Compound & Space group & System & Method & Remark & Result \\
\hline
anatase-type TiO₂–ZrO₂ superlattice with (100) stacking & - & 3+1 cation planes per period, unconstrained cell, P21/m, ideal anatase parent axes & PBEsol & not checked against measurements & lattice parameter a 3.814 angstrom; b-axis length 3.820 angstrom; lattice constant c 9.906 angstrom; V per formula unit 36.07 Å^3; maximum deviation of the cell angles from 90° 1.2 ° \\
reaction Rh(CH2CHCH2)(CO)2* → Rh(CO)2* + CH2CHCH2* on Si-terminated MnP-type RhSi(011) (axes b < a < c) precovered with 20.2 Rh per nm² & - & surface cell area 1.58 nm² & harmonic transition-state theory on optB88-vdW//rev-vdW-DF2 & the same calculation in rev-vdW-DF2 missed its lab check on clean surfaces' barriers; the surface itself rearranges; may be too fast, as any rise to the separated fragments isn't counted & log10 of the probability of reaction per surface impingement from the gas at 300 °C 0.0 \\
V_Si near the interface of HfO₂-capped SiO₂ on Si(110) & - & site coordinated to 4 Si in the Si layer, 4.4 Å below its upper (110) interface with SiO₂ (interface 1) & HSE06 & one site in one model; a nearby site is lower; a lower state of another sort isn't counted; this method missed its lab check & -1/-2 CTL with respect to the VBM of Si 0.91 eV; E_CBM(Si) − ε(-1/-2) 0.22 eV; E(-1/-2) − EV, with EV of amorphous SiO₂ 4.46 eV; Ec − E(-1/-2), amorphous SiO₂ 3.01 eV; E(-1/-2) − EV, with EV of amorphous HfO₂ 3.78 eV; Ec − E(-1/-2), amorphous HfO₂ 1.78 eV \\
a-InZnO (In:Zn = 1:2) & - & O atom (of a hydroxyl; neighbours Zn at 2.07 Å (which has 5 O), In at 2.25 Å (5 O), In at 2.26 Å (4 O); H at 0.993 Å; 0.99 Å from the defect) at interstitial H (charge -1; as a hydroxyl; nearest metals Zn at 2.4 Å, Zn at 2.4 Å, Zn at 2.4 Å, Zn at 2.4 Å and In at 2.5 Å) & r²SCAN & such values missed their lab check; a learned potential made the glass; it may ionize in a larger cell; metals trap two of the electrons, and in HSE06 such forms are almost never as stable as charge +1 & C_Q(¹⁷O) -4.58 MHz; quadrupolar asymmetry parameter ηQ 0.14 \\
Nb₃Al & Pm3̄n, #223 & free-standing (100) nanofilm (thickness 0.98 nm), 7-atomic-layer slab, Al/Nb termination on both surfaces, T = 300 K, transport along the higher-conductivity in-plane <100> direction & RPBE on rescaled r²SCAN geometries & not checked against measurements; functionals differ widely on its moments & ballistic conductance per width G/W at -0.2 eV relative to the Fermi level 6.00 G₀/nm; ballistic conductance per width G/W at -0.1 eV relative to the Fermi level 6.03 G₀/nm; ballistic conductance per width G/W at +0.1 eV relative to the Fermi level 4.77 G₀/nm; ballistic conductance per width G/W at +0.2 eV relative to the Fermi level 4.73 G₀/nm \\
reaction Ni(EtCp)2(g) + Si2H6(g) → NiSi2(s) + 2 cyclo[C(CHCH3)CHCHCHCH](g) + 4 H2(g) & - & - & RPBE//rev-vdW-DF2 & this method missed its lab check, putting depositions too far uphill & ΔE_elec of reaction -0.02 eV; ΔG at 200 °C with each gas at 1 bar -2.71 eV; ΔG at 300 °C with each gas at 1 bar -3.18 eV; ΔG at 400 °C with each gas at 1 bar -3.66 eV \\
the reactant complex of the gas-phase ligand exchange MoO2Br2 + Ga(CH3)3 → MoO2(CH3)Br + Ga(CH3)2Br & - & singlet & ωB97M-V//ωB97X-D3(BJ) & not checked against measurements & enthalpy minus the summed enthalpies of the isolated reactants, all at 298 K -25.7 kJ/mol \\
thermal ALD of CoAl on Al/Co-terminated CoAl(110) from Co(acac)3, then Al(N(CH3)2)3, then H2 & - & doses: 10 Pa for 2 s then 100 Pa for 10 s then 100 Pa for 10 s, with 5 s purges, acac: acetylacetonate & a mean-field microkinetic model on rev-vdW-DF2 (worse than guessing on published processes) & this model missed its lab check; the model has no sink for the precursor's carbon, so any that stays limits growth; no growth of CoAl, with solid AlN favoured; that may be false, as this functional puts deposition too far uphill; not yet steady & net growth per cycle (GPC) of Al at 200 °C 0.49 atoms/nm²; net growth per cycle (GPC) of Co at 200 °C 0.00 atoms/nm² \\